{"compound": "amorphous HfO2 surface with an OH density of 6.7 nm⁻²", "system": "(cyclopentadienyl)tris(dimethylamido)hafnium adsorbed on a full inhibitor layer of 1,3-dimethylimidazol-2-ylidene (bound by IMe + H* → C5H9N2*; 0.8 per nm²), surface cell area 1.19 nm²", "method": "transition-state theory on r2SCAN+rVV10", "remark": "not checked against measurements; it binds more strongly between the inhibitors; one patch of a glass that a learned potential made; with estimated vibrations", "log10 of the prefactor of molecular desorption in s⁻¹ (250 °C)": 23.0, "log10 of the rate constant of molecular desorption in s⁻¹ (150 °C)": 7.4, "log10 of the rate constant of molecular desorption in s⁻¹ (250 °C)": 10.4, "log10 of the rate constant of molecular desorption in s⁻¹ (350 °C)": 12.4}